With GFN1-xTB (tight binding), we obtain for W7Mo in P-4m2 (-3% uniaxial strain along [110]) an E(ε) − E(0) of 7.233 meV per atom and an axial stress under uniaxial loading (tensile positive) of -4.014 GPa.
With PET-MAD-S 1.6 (machine-learned potential), we obtain for HfTiNb2N4 in Pmm2 (-0.75% biaxial strain in the (001) plane) an E(ε) − E(0) of 1.729 meV per atom and an average of the two in-plane principal stresses (tension taken as positive) of -3.464 GPa.
Calculations on Au4PbSnP4 in Amm2 (ε_biax = -2.25% in the (001) plane, all other strains zero) with DFT-PBE yield an E(ε) − E(0) of 13.96 meV per atom and an average of the two in-plane principal stresses (tension taken as positive) of -4.974 GPa.
With DFT (r2SCAN), we obtain for ordered Hg0.5Zn0.5S0.5Te0.5 in P3m1 (ε_biax = +1.5% in the (0001) plane, all other strains zero) an E(ε) − E(0) of 4.380 meV per atom and an average of the two in-plane principal stresses (tension taken as positive) of 1.728 GPa.
With DFT (r2SCAN), we obtain for Nb3TaO8 in C222 (-1% biaxial strain in the (100) plane) an E(ε) − E(0) of 2.097 meV per atom and an average of the two in-plane principal stresses (tension taken as positive) of -2.576 GPa.
Calculations on ZrSi3O8 in P-4m2 ((001) biaxial strain, ε = +3%) with PET-OMAD-S+D3(BJ) (machine-learned potential) yield an E(ε) − E(0) of 10.12 meV per atom and an average of the two in-plane principal stresses (tension taken as positive) of 2.723 GPa.
With MACE-MPA-0+D3(BJ) (machine-learned potential), we obtain for ordered MoS0.5Se1.5 in P2/m (shear strain of +3% between the [010] and [001] directions) an E(ε) − E(0) of 0.616 meV per atom and a shearing stress (τ) of 0.319 GPa.
With DFT (LDA), we obtain for a 2D sheet of InB2N3 (uniaxial strain ε_yy = +1.5%, y in-plane and ⊥ shortest lattice vector) an E(ε) − E(0) of 4.051 meV per atom and a uniaxial stress as force per unit width (positive for tension) of 2.540 N/m.